{"formula": "BaCaZn2Pb2", "sg": "P-3m1, #164", "xc": "HSEsol", "computed electronic band gap [eV]": 0.00}
{"formula": "Nb5Au", "sg": "P4/mmm, #123", "xc": "r2SCAN", "mean density of states in a window of roughly ±0.2 eV centred on EF [states/eV per atom]": 0.998}
{"formula": "CsLiSnBr5Cl", "sg": "P1, #1", "xc": "r2SCAN", "heat of formation [eV/atom]": -1.45}
{"formula": "SrHg3Ga", "sg": "I4mm, #107", "case": "under uniaxial strain of -0.75% in the [100] direction", "xc": "r2SCAN", "remark": "without LO-TO splitting", "maximum zone-center phonon frequency (no LO-TO splitting) [cm-1]": 173}
{"formula": "Ca2Ge4AsP3", "sg": "Pm, #6", "xc": "r²SCAN+rVV10+SOC", "mean density of states in a window of roughly ±0.2 eV centred on EF [states/eV per atom]": 0.060}
{"formula": "In3Al3Sb2As4", "sg": "P3m1, #156", "xc": "SG4", "remark": "without LO-TO splitting", "maximum zone-center phonon frequency (no LO-TO splitting) [cm-1]": 363}
{"formula": "TaPt", "sg": "P4/mmm, #123", "xc": "HISS", "C13 [GPa]": 170.9, "C33 [GPa]": 523.0, "C44 [GPa]": 176.9, "νH": 0.281, "longitudinal acoustic velocity (polycrystalline average) [km s⁻¹]": 4.918, "transverse acoustic velocity vT in polycrystalline form [km s⁻¹]": 2.716}
{"formula": "antimony mononitride", "sg": "C2/m, #12", "xc": "rev-vdW-DF2", "ρ [g/cc]": 3.535, "⟨dNN⟩ [Å]": 1.992, "unit-cell parameter a [Å]": 7.085, "cell length b [Å]": 4.101, "conventional unit cell angle β [degrees]": 109.5, "mean distance d_avg of the 3 nearest atoms from the Sb site [Å]": 2.878}